First-principles data

crystal & space group & case & method & remark & result \\
\hline
3C-carborundum & F$\bar{4}$3m, #216 & hydrogen replacing carbon (HC), charge +3, defect conc. 1E20 cm-3, w/o free-carrier scattering & HSE06 (partly with r2SCAN force constants) + T-matrix and Boltzmann transport & the same calculation in r2SCAN missed its lab check on dopants that give free carriers; the defect's scattering is probably a little low; from a small supercell, whose images affect the defect strongly; rough, as an atom is too loosely held to be harmonic & mean phonon-defect scattering rate (2 THz) 1.6 ns⁻¹; mean phonon-defect scattering rate (3 THz) 14 ns⁻¹; mean phonon-defect scattering rate (4 THz) 150 ns⁻¹; mean phonon-defect scattering rate (6 THz) 220 ns⁻¹; mean phonon-defect scattering rate (8 THz) 100 ns⁻¹; mean phonon-defect scattering rate (12 THz) 100 ns⁻¹ \\
wurtzite aluminium nitride & P6$_3$mc, #186 & interstitial magnesium ($\mathrm{Mg_{i}}$), charge +2, defect conc. 1E20 cm-3, w/o free-carrier scattering & r2SCAN + T-matrix and Boltzmann transport & this method missed its lab check on dopants that give free carriers; the defect's scattering is probably a little low & mean phonon-defect scattering rate (2 THz) 0.30 ns⁻¹; mean phonon-defect scattering rate (3 THz) 1.8 ns⁻¹; mean phonon-defect scattering rate (4 THz) 6.5 ns⁻¹; mean phonon-defect scattering rate (6 THz) 130 ns⁻¹; mean phonon-defect scattering rate (8 THz) 140 ns⁻¹; mean phonon-defect scattering rate (12 THz) 200 ns⁻¹ \\
3C-gallium monophosphide & - & tin replacing gallium (SnGa), charge +1, defect conc. 1E20 cm-3, w/o free-carrier scattering & r2SCAN + T-matrix and Boltzmann transport & this method missed its lab check on dopants that give free carriers; the defect's scattering is probably a little low & mean phonon-defect scattering rate (0.5 THz) 0.0051 ns⁻¹; mean phonon-defect scattering rate (1 THz) 0.10 ns⁻¹; mean phonon-defect scattering rate (1.5 THz) 0.79 ns⁻¹; mean phonon-defect scattering rate (2 THz) 5.8 ns⁻¹; mean phonon-defect scattering rate (3 THz) 40 ns⁻¹ \\
C & Fd-3m & Y on C's site, neutral, 1 unpaired electron, 1e20 defects/cm³ & PBEsol (partly with r2SCAN force constants) + T-matrix and Boltzmann transport & the same calculation in r2SCAN missed its lab check; leaves out scattering by the defect's spin or reorientation; from a small supercell, whose images affect the defect strongly; rough, as an atom is too loosely held to be harmonic; rough, as its distortion may be an artifact of one k-point & mean phonon-defect scattering rate (4 THz) 17 ns⁻¹; mean phonon-defect scattering rate (6 THz) 190 ns⁻¹; mean phonon-defect scattering rate (8 THz) 93 ns⁻¹; mean phonon-defect scattering rate (12 THz) 100 ns⁻¹; mean phonon-defect scattering rate (16 THz) 180 ns⁻¹; mean phonon-defect scattering rate (24 THz) 150 ns⁻¹ \\